Calculated properties

G0W0@ωB97X-D3(BJ)//ωB97X-D3(BJ) predicts that gaseous Fe(iPr-amd)2 (name: bis(N,N'-diisopropylacetamidinato)iron) (remark: not checked against measurements) has a binding energy of occupied level 31 counted down from the HOMO, degenerate levels counted once of 13.8 eV, a binding energy of occupied level 32 counted down from the HOMO, degenerate levels counted once of 14.0 eV, a binding energy of occupied level 33 counted down from the HOMO, degenerate levels counted once of 14.4 eV, a binding energy of occupied level 34 counted down from the HOMO, degenerate levels counted once of 14.4 eV, a binding energy of occupied level 35 counted down from the HOMO, degenerate levels counted once of 14.9 eV and a binding energy of occupied level 36 counted down from the HOMO, degenerate levels counted once of 15.1 eV.